Simulation summary

formula	space group	case	measured	functional	CBM effective mass [m0]
Na2O	Fm-3m	-2% uniaxial strain along [001]	-	PBEsol	0.32
wurtzite CdS	P6_3mc, no. 186	-	electron mass 0.2 m_e (0 K)	r²SCAN+D3(BJ)	0.16